γ-FeSi2: theory against experiment

Lattice constant a
- calculated, r²SCAN: 5.343 Å
- calculated, GGA-PBE: 5.387 Å
- expt.: 5.43 Å (γ, cubic CaF2 type, metastable phase)